Computed values

Q: What does PET-OMAD-S (machine-learned potential) give for Ge3C in P-4m2, no. 115 (remark: without LO-TO splitting)?
A: The top optical phonon is 566 cm-1.

Q: What does r2SCAN give for Mg2In3AlO8 in R-3m (remark: without LO-TO splitting)?
A: The top optical phonon is 640 cm-1.